First-principles data

With r²SCAN, we obtain for RuPdSi2 (P21) a rigidity modulus of 87 GPa and a Young's modulus E of 230 GPa.